Computed values

rVV10 predicts that a neutral Pt-on-Se antisite (site 5 of 6) in HfZrPtSe6 in P3m1 (36-atom cell, from the pure elements) has an energy of formation of 1.45 eV.

HISS predicts that a neutral chlorine vacancy defect (site 3 of 3) in tantalum tetrachloride (TaCl4) in C2/m (40-atom cell) (remark: doubtful) has a theoretical maximum gap around the Fermi energy of 1.206 eV.

G0W0+BSE predicts that SrSiV2O8 in P-3 has an Eb^exc of the direct-exciton ground state of 1.683 eV, a lowest bright exciton energy of 4.471 eV and a n(589 nm) with excitonic effects of 1.906.

hybrid DFT (HSE06) predicts that Pd2AgZn6 in P-62m (remark: doubtful: it includes the strain energy of another functional's geometry) has a formation energy per atom of -0.31 eV/atom.